Computed values

tetragonal NaORb in P4/nmm, tetragonal | G0W0 with the Bethe-Salpeter equation (from r2SCAN) | lowest G₀W₀-BSE excitation energy at Q = 0 4.34 eV | calculated exciton binding energy included in the optical gap 0.49 eV